Calculated properties

According to harmonic transition-state theory on r2SCAN+rVV10//rev-vdW-DF2, the reaction Mo(PF2)* → Mo* + PF2* on Mo(110) (remark: the same calculation in rev-vdW-DF2 missed its lab check on barriers; the saddle has no imaginary mode on a rigid slab) has a log10 k$_f$(200 °C) in s⁻¹ of 10.8, a log10 k$_f$(300 °C) in s⁻¹ of 11.0, a log10 k$_f$(400 °C) in s⁻¹ of 11.2 and a log10 of the reverse rate coefficient in s⁻¹ per surface site at 300 °C, for unit coverages of the reacting species of 10.1.
According to harmonic transition-state theory on RPBE//rev-vdW-DF2, the reaction Ru(acac)(CO)2* → Ru(acac)(CO)* + CO* on Ru(0001) (acac: acetylacetonate) has a log10 k$_f$(200 °C) in s⁻¹ of 13.0, a log10 k$_f$(300 °C) in s⁻¹ of 13.1, a log10 k$_f$(400 °C) in s⁻¹ of 13.1 and a log10 of the reverse rate coefficient in s⁻¹ per surface site at 300 °C, for unit coverages of the reacting species of 3.2.
According to harmonic transition-state theory on optB88-vdW//rev-vdW-DF2, *CH$_2$ → *CH + *H on Mo$_5$Si$_3$(110) (Si-terminated) (remark: the same calculation in rev-vdW-DF2 missed its lab check on barriers) has a log10 k$_f$(200 °C) in s⁻¹ of 7.3, a log10 k$_f$(300 °C) in s⁻¹ of 8.3, a log10 k$_f$(400 °C) in s⁻¹ of 9.0 and a log10 of the reverse rate coefficient in s⁻¹ per surface site at 300 °C, for unit coverages of the reacting species of 5.9.
At the harmonic transition-state theory on rev-vdW-DF2 level, the reaction CNH* → NH* + C* on Si-terminated tetragonal MoSi2(112) (remark: this method missed its lab check on barriers; the barrier may be too low, as DFT didn't follow the whole path) shows a log10 k$_f$(200 °C) in s⁻¹ of 3.1, a log10 k$_f$(300 °C) in s⁻¹ of 4.9 and a log10 k$_f$(400 °C) in s⁻¹ of 6.2.
At the harmonic transition-state theory on rev-vdW-DF2 level, *SiHBr$_2$ → *SiHBr + *Br on Mo$_3$Si(110) (Si-terminated) (remark: this method missed its lab check on barriers) shows a log10 k$_f$(200 °C) in s⁻¹ of 10.6, a log10 k$_f$(300 °C) in s⁻¹ of 10.9, a log10 k$_f$(400 °C) in s⁻¹ of 11.1 and a log10 of the reverse rate coefficient in s⁻¹ per surface site at 300 °C, for unit coverages of the reacting species of 10.1.
At the harmonic transition-state theory on rev-vdW-DF2 level, the decomposition of adsorbed cyclo[C(CH$_2$CH$_3$)(SiCl)CHCHCHCH] to surface-bound ethylcyclopentadienyl and SiCl on the silicon-terminated (011) face of IrSi (lattice constants b < a < c) (remark: this method missed its lab check on barriers) shows a log10 k$_f$(200 °C) in s⁻¹ of 7.6, a log10 k$_f$(300 °C) in s⁻¹ of 8.6, a log10 k$_f$(400 °C) in s⁻¹ of 9.2 and a log10 of the reverse rate coefficient in s⁻¹ per surface site at 300 °C, for unit coverages of the reacting species of 8.7.
At the harmonic transition-state theory on rev-vdW-DF2 level, the reaction CHCCCH2CHCO* → CHCH2CCCH* + CO* on Rh(211) (remark: this method missed its lab check on barriers) shows a log10 k$_f$(200 °C) in s⁻¹ of 8.9, a log10 k$_f$(300 °C) in s⁻¹ of 9.7, a log10 k$_f$(400 °C) in s⁻¹ of 10.2 and a log10 of the reverse rate coefficient in s⁻¹ per surface site at 300 °C, for unit coverages of the reacting species of 3.5.
At the harmonic transition-state theory on r2SCAN+rVV10//rev-vdW-DF2 level, the reaction Al(C$_2$H$_5$)$_3$Cl* + NiCl* → Al(C$_2$H$_5$)$_2$Cl* + Ni(C$_2$H$_5$)Cl* on the Al/Ni-terminated NiAl(110) surface (remark: the same calculation in rev-vdW-DF2 missed its lab check on barriers; only an estimate, as no saddle converged) shows a log10 of the site-normalized forward rate constant in s⁻¹ at unit coverages, 200 °C of 13.0, a log10 of the site-normalized forward rate constant in s⁻¹ at unit coverages, 300 °C of 13.1, a log10 of the site-normalized forward rate constant in s⁻¹ at unit coverages, 400 °C of 13.1 and a log10 of the reverse rate coefficient in s⁻¹ per surface site at 300 °C, for unit coverages of the reacting species of 2.6.
According to harmonic transition-state theory on r2SCAN+rVV10//rev-vdW-DF2, the elementary step TiNF$_2$* → TiNF* + F* at the N/Ti-terminated (100) surface of TiN (remark: the same calculation in rev-vdW-DF2 missed its lab check on barriers) has a log10 k$_f$(200 °C) in s⁻¹ of -9.9, a log10 k$_f$(300 °C) in s⁻¹ of -5.9, a log10 k$_f$(400 °C) in s⁻¹ of -3.1 and a log10 of the reverse rate coefficient in s⁻¹ per surface site at 300 °C, for unit coverages of the reacting species of 3.6.
According to harmonic transition-state theory on rev-vdW-DF2, the reaction CH3CCH* + O* → CH2CCH* + OH* on W(110) (remark: this method missed its lab check on barriers) has a log10 of the site-normalized forward rate constant in s⁻¹ at unit coverages, 200 °C of -4.2, a log10 of the site-normalized forward rate constant in s⁻¹ at unit coverages, 300 °C of -1.2, a log10 of the site-normalized forward rate constant in s⁻¹ at unit coverages, 400 °C of 0.8 and a log10 of the reverse rate coefficient in s⁻¹ per surface site at 300 °C, for unit coverages of the reacting species of 10.7.
At the harmonic transition-state theory on r2SCAN+rVV10//rev-vdW-DF2 level, *CNH → *CN + *H on TaSi$_2$(10-12) (Si-terminated) (remark: the same calculation in rev-vdW-DF2 missed its lab check on barriers; the surface itself rearranges; the barrier may be far too high, as the path may not begin at the reactant's lowest pose) shows a log10 k$_f$(200 °C) in s⁻¹ of 1.0, a log10 k$_f$(300 °C) in s⁻¹ of 3.3, a log10 k$_f$(400 °C) in s⁻¹ of 4.9 and a log10 of the reverse rate coefficient in s⁻¹ per surface site at 300 °C, for unit coverages of the reacting species of 3.5.
According to harmonic transition-state theory on rev-vdW-DF2, the reaction Cu(acac)2* → Cu(CH3C(O)CHC(CH2)O)(acac)* + H* on Al-terminated θ-CuAl2(001) precovered with 5.5 C2H5 per nm² (1.83 nm² cell, acac: acetylacetonate) (remark: this method missed its lab check on clean surfaces' barriers; the surface itself rearranges; it may split as it lands; the layer rearranges into a higher form than its reference, and a lower one may exist; may be too fast, as any rise to the separated fragments isn't counted) has a log10 k$_f$(200 °C) in s⁻¹ of -1.4, a log10 k$_f$(300 °C) in s⁻¹ of 0.4 and a log10 k$_f$(400 °C) in s⁻¹ of 1.6.
At the harmonic transition-state theory on rev-vdW-DF2 level, the reaction NHNH* → NHN* + H* on Mo/N-terminated β-Mo2N(001) (remark: this method missed its lab check on barriers) shows a log10 k$_f$(200 °C) in s⁻¹ of 3.2, a log10 k$_f$(300 °C) in s⁻¹ of 5.0, a log10 k$_f$(400 °C) in s⁻¹ of 6.3, a log10 of the reverse rate coefficient in s⁻¹ per surface site at 300 °C, for unit coverages of the reacting species of 2.5 and a log10 of the probability of reaction per surface impingement from the gas at 300 °C of 0.0.
According to harmonic transition-state theory on rev-vdW-DF2, the reaction C2H2* → 2 CH* on Al-terminated Al3Ti(110) (remark: this method missed its lab check on barriers) has a log10 k$_f$(200 °C) in s⁻¹ of 5.7, a log10 k$_f$(300 °C) in s⁻¹ of 7.0, a log10 k$_f$(400 °C) in s⁻¹ of 8.0, a log10 of the reverse rate coefficient in s⁻¹ per surface site at 300 °C, for unit coverages of the reacting species of 7.8 and a log10 of the probability of reaction per surface impingement from the gas at 300 °C of 0.0.
At the harmonic transition-state theory on optB88-vdW//rev-vdW-DF2 level, the reaction cyclo[C(CH2CH3)(SiI)CHCHCHCH]* → cyclo[C(CH2CH3)(Si)CHCHCHCH]* + I* on Ni/Si-terminated NiSi(111) (remark: the same calculation in rev-vdW-DF2 missed its lab check on barriers; the saddle has no imaginary mode on a rigid slab; the surface itself rearranges; the barrier may be too low, as DFT didn't follow the whole path) shows a log10 k$_f$(200 °C) in s⁻¹ of 10.5, a log10 k$_f$(300 °C) in s⁻¹ of 11.0, a log10 k$_f$(400 °C) in s⁻¹ of 11.4 and a log10 of the reverse rate coefficient in s⁻¹ per surface site at 300 °C, for unit coverages of the reacting species of 5.1.
At the harmonic transition-state theory on r2SCAN+rVV10//rev-vdW-DF2 level, RuCl4* + AlCl3* → AlCl4* + RuCl3* on RuAl(100) (Al termination) (remark: the same calculation in rev-vdW-DF2 missed its lab check on barriers; close to its periodic image, so may depend on the cell's size) shows a log10 of the site-normalized forward rate constant in s⁻¹ at unit coverages, 200 °C of 0.1, a log10 of the site-normalized forward rate constant in s⁻¹ at unit coverages, 300 °C of 2.3 and a log10 of the site-normalized forward rate constant in s⁻¹ at unit coverages, 400 °C of 3.8.
At the harmonic transition-state theory on optB88-vdW//rev-vdW-DF2 level, the elementary step SiCl$_2$F$_2$* → SiClF$_2$* + Cl* over the silicon-terminated (021) facet of C49-phase TiSi$_2$ (axis convention a < c < b) (remark: the same calculation in rev-vdW-DF2 missed its lab check on barriers; the saddle is mainly another motion than the bond's breaking) shows a log10 k$_f$(200 °C) in s⁻¹ of 6.7, a log10 k$_f$(300 °C) in s⁻¹ of 7.6, a log10 k$_f$(400 °C) in s⁻¹ of 8.3, a log10 of the reverse rate coefficient in s⁻¹ per surface site at 300 °C, for unit coverages of the reacting species of -1.1 and a log10 of the probability of reaction per surface impingement from the gas at 300 °C of -5.4.
According to harmonic transition-state theory on RPBE//rev-vdW-DF2, SiHCH$_2$CHCH$_2$* → CH$_2$CHCH$_2$* + SiH* on Si-terminated RhSi(011) (MnP-type, b < a < c) has a log10 k$_f$(200 °C) in s⁻¹ of 11.8, a log10 k$_f$(300 °C) in s⁻¹ of 12.2, a log10 k$_f$(400 °C) in s⁻¹ of 12.6 and a log10 of the reverse rate coefficient in s⁻¹ per surface site at 300 °C, for unit coverages of the reacting species of 11.3.
At the harmonic transition-state theory on optB88-vdW//rev-vdW-DF2 level, the reaction Co(Me-amd)2* → Co(CH3NC(CH3)NCH2)(Me-amd)* + H* on Al/Co-terminated CoAl(110) (Me-amd: N,N'-dimethylacetamidinate) (remark: the same calculation in rev-vdW-DF2 missed its lab check on barriers) shows a log10 k$_f$(200 °C) in s⁻¹ of 6.9, a log10 k$_f$(300 °C) in s⁻¹ of 7.9, a log10 k$_f$(400 °C) in s⁻¹ of 8.6, a log10 of the reverse rate coefficient in s⁻¹ per surface site at 300 °C, for unit coverages of the reacting species of 3.4 and a log10 of the probability of reaction per surface impingement from the gas at 300 °C of 0.0.
At the harmonic transition-state theory on RPBE//rev-vdW-DF2 level, CH$_3$CH(CH$_2$)NCHCNC(CH$_2$)CH$_3$* → CH$_3$C(CH$_2$)NCCHN* + CH$_3$CHCH$_2$* on Ni-terminated δ-Ni$_2$Si(100) (b < a < c) shows a log10 k$_f$(200 °C) in s⁻¹ of 3.6, a log10 k$_f$(300 °C) in s⁻¹ of 5.5, a log10 k$_f$(400 °C) in s⁻¹ of 6.9 and a log10 of the reverse rate coefficient in s⁻¹ per surface site at 300 °C, for unit coverages of the reacting species of -3.1.
According to harmonic transition-state theory on optB88-vdW//rev-vdW-DF2, the reaction Sc(Me-amd)* + H* → Sc* + HMe-amd* on Al/Sc-terminated Al3Sc(111) (HMe-amd: N,N'-dimethylacetamidine, Me-amd: N,N'-dimethylacetamidinate) (remark: the same calculation in rev-vdW-DF2 missed its lab check on barriers; the saddle is only one stage's, and another may be higher; the barrier may be too low, as DFT didn't follow the whole path; DFT didn't follow the whole path) has a log10 of the site-normalized forward rate constant in s⁻¹ at unit coverages, 200 °C of -15.5, a log10 of the site-normalized forward rate constant in s⁻¹ at unit coverages, 300 °C of -10.8, a log10 of the site-normalized forward rate constant in s⁻¹ at unit coverages, 400 °C of -7.5 and a log10 of the reverse rate coefficient in s⁻¹ per surface site at 300 °C, for unit coverages of the reacting species of 6.8.
At the harmonic transition-state theory on optB88-vdW//rev-vdW-DF2 level, the reaction TiCpCl3* + SiCl3* → TiCpCl2* + SiCl4* on Si-terminated TiSi(210) (axes b < c < a) (remark: the same calculation in rev-vdW-DF2 missed its lab check on barriers) shows a log10 of the site-normalized forward rate constant in s⁻¹ at unit coverages, 200 °C of -0.4, a log10 of the site-normalized forward rate constant in s⁻¹ at unit coverages, 300 °C of 2.1, a log10 of the site-normalized forward rate constant in s⁻¹ at unit coverages, 400 °C of 3.8 and a log10 of the reverse rate coefficient in s⁻¹ per surface site at 300 °C, for unit coverages of the reacting species of 13.1.
At the harmonic transition-state theory on optB88-vdW//rev-vdW-DF2 level, CCCC(a) → 2 C2(a) over the Co/Si-terminated CoSi(100) facet (remark: the same calculation in rev-vdW-DF2 missed its lab check on barriers) shows a log10 k$_f$(200 °C) in s⁻¹ of 0.4, a log10 k$_f$(300 °C) in s⁻¹ of 2.5, a log10 k$_f$(400 °C) in s⁻¹ of 3.9 and a log10 of the reverse rate coefficient in s⁻¹ per surface site at 300 °C, for unit coverages of the reacting species of 3.0.
According to harmonic transition-state theory on optB88-vdW//rev-vdW-DF2, CCCC_ad → 2 C2_ad on Ir(111) (remark: the same calculation in rev-vdW-DF2 missed its lab check on barriers) has a log10 k$_f$(200 °C) in s⁻¹ of -1.3, a log10 k$_f$(300 °C) in s⁻¹ of 1.3, a log10 k$_f$(400 °C) in s⁻¹ of 3.1 and a log10 of the reverse rate coefficient in s⁻¹ per surface site at 300 °C, for unit coverages of the reacting species of 2.5.
At the harmonic transition-state theory on RPBE//rev-vdW-DF2 level, *AlH(CH$_3$)I → *Al(CH$_3$)I + *H on Al$_3$Ta(110) (Al-terminated) shows a log10 k$_f$(200 °C) in s⁻¹ of 7.2, a log10 k$_f$(300 °C) in s⁻¹ of 8.4, a log10 k$_f$(400 °C) in s⁻¹ of 9.2 and a log10 of the probability of reaction per surface impingement from the gas at 300 °C of 0.0.
According to harmonic transition-state theory on optB88-vdW//rev-vdW-DF2, the reaction SiH$_2$F(a) → SiHF(a) + H(a) on PtSi(011), Si termination, b < a < c axis convention (remark: the same calculation in rev-vdW-DF2 missed its lab check on barriers) has a log10 k$_f$(200 °C) in s⁻¹ of 7.0, a log10 k$_f$(300 °C) in s⁻¹ of 7.8, a log10 k$_f$(400 °C) in s⁻¹ of 8.4 and a log10 of the reverse rate coefficient in s⁻¹ per surface site at 300 °C, for unit coverages of the reacting species of 5.8.
According to harmonic transition-state theory on r2SCAN+rVV10//rev-vdW-DF2, the reaction RhI* → Rh* + I* on Al/Rh-terminated RhAl(110) (remark: the same calculation in rev-vdW-DF2 missed its lab check on barriers) has a log10 k$_f$(200 °C) in s⁻¹ of 8.3, a log10 k$_f$(300 °C) in s⁻¹ of 9.0, a log10 k$_f$(400 °C) in s⁻¹ of 9.5 and a log10 of the reverse rate coefficient in s⁻¹ per surface site at 300 °C, for unit coverages of the reacting species of 9.9.
At the harmonic transition-state theory on optB88-vdW//rev-vdW-DF2 level, the reaction cyclo[CH(SiI2)CHCHCHCH]* → cyclo[CH(SiI)CHCHCHCH]* + I* on Si-terminated NbSi2(10-12) (remark: the same calculation in rev-vdW-DF2 missed its lab check on barriers; a bond is so stretched that an adsorbate may be little more than its pieces) shows a log10 k$_f$(200 °C) in s⁻¹ of 10.6, a log10 k$_f$(300 °C) in s⁻¹ of 10.9 and a log10 k$_f$(400 °C) in s⁻¹ of 11.1.
According to harmonic transition-state theory on RPBE//rev-vdW-DF2, the reaction (Cp)* → CHCHCHCHCH* on Si-terminated NiSi2(111) has a log10 k$_f$(200 °C) in s⁻¹ of -7.1, a log10 k$_f$(300 °C) in s⁻¹ of -3.8, a log10 k$_f$(400 °C) in s⁻¹ of -1.4 and a lg(k$_{rev}$/s⁻¹) at 300 °C of 1.4.
At the harmonic transition-state theory on rev-vdW-DF2 level, the loss of one H atom from adsorbed CH$_2$CH to the Co(0001) surface, leaving CH$_2$C* and H* (remark: this method missed its lab check on barriers) shows a log10 k$_f$(200 °C) in s⁻¹ of 11.5, a log10 k$_f$(300 °C) in s⁻¹ of 11.8, a log10 k$_f$(400 °C) in s⁻¹ of 12.0 and a log10 of the reverse rate coefficient in s⁻¹ per surface site at 300 °C, for unit coverages of the reacting species of 8.5.